Simulation summary

r2SCAN+rVV10//rev-vdW-DF2 run on dissociation of adsorbed SiH₂Cl₂ into adsorbed SiH₂Cl and Cl on CO-precovered Co/Si-terminated CoSi(100) (3.4 CO/nm²), surface cell area 1.17 nm² (remark: the same calculation in rev-vdW-DF2 missed its lab check on clean surfaces' barriers; the barrier may be too high, as the path starts above the reactants' lowest state; the slab's lower magnetic state isn't used) finished: activation barrier from the adsorbed reactant = 0.63 eV, reverse activation barrier from the separately adsorbed products = 0.99 eV, energy of the transition state relative to the gas-phase reactant = -1.35 eV
r2SCAN with HSE06 band edges + a hydrogenic model with r2SCAN's band mass run on cubic ordered Mg₀.₁₂₅Zn₀.₈₇₅Se (space group #216), B at the Mg position (BMg), alloy with ordered site occupancies (remark: the host's gap may be too narrow; this method missed its lab check) finished: transition level above valence band (+1/0) = 2.47 eV, transition level below conduction band (+1/0) = 0.02 eV